Simulation summary

PBE0-D3(BJ)//ωB97X-D3(BJ) run on Cu⁺ + I + 2e⁻ channel of gas-phase CuI electron ionization (remark: not checked against measurements; includes a large, rough spin-orbit shift) finished: thermochemical threshold at 0 K = 10.74 eV
r²SCAN run on non-crystalline Ga-Zn oxide of metal composition Ga:Zn = 1:2, O atom (neighbours Ga at 1.82 Å (which has 4 O), Zn at 1.92 Å (4 O), Zn at 1.93 Å (4 O); 2.99 Å from the defect) at an O vacancy (charge 0; the missing O was bonded to 4 Zn; nearest metals Zn at 1.5 Å, Zn at 1.5 Å, Zn at 1.8 Å, Ga at 2.9 Å and Zn at 3.0 Å) (remark: not checked against measurements; a learned potential made the glass; with the core hole its sign may differ) finished: initial-state O 1s core-level shift (CLS) from the mean O binding energy in the defect-free film = -0.78 eV, ΔE_B(O 1s, initial state) with respect to the same site in the defect-free cell = -0.68 eV
r2SCAN+rVV10 run on clean GaAs(001)-β2(2×4), reaction 2 P (top layer) → P2(g) + a dimer vacancy (desorption of a group V dimer) at the two atoms of one dimer (bare P and bare P), the dimer is a top one, 2.55 nm² cell finished: zero-point vibrational energy (ZPVE) correction to the reaction energy for forming the separated products = -0.06 eV
r²SCAN run on GaN (space group P63mc) with 2.08% Be occupancy of the Ga sites (9.2×10²⁰ Be atoms per cm³), periodic neutral impurities, r2SCAN lattice of the undoped host, spin-orbit coupling neglected (remark: not checked against measurements) finished: band velocity at the Fermi surface normalized to the undoped band's (corrected for the dopant array's band folding) = 0.98, unfolded-band spectral weight at k_F = 94 %, Be-projected weight of the band at E_F = 0.5 %, replaced-atom character of the undoped band at the Fermi surface = 0.5 %